Calculated properties

[HSEsol+SOC] tetragonal Zn2InSn2 [I4/mmm]: DOS near E_F (about ±0.2 eV) = 0.331 states/eV per atom